First-principles data

Task: estimate the PBEsol on HSE06 geometries result for Pt on Ga's site in wurtzite GaN (space group P63mc) (charge -1, spin 1, about C3v symmetry, nucleus: Ga with 4 N at 1.90 to 1.96 Å, 3.03 Å from the atom with the most spin, mean of 3 alike).
Answer: quadrupole coupling eQVzz/h of ⁶⁹Ga -11.7 MHz and net spin on the atom (in its Voronoi cell) 0.010 electrons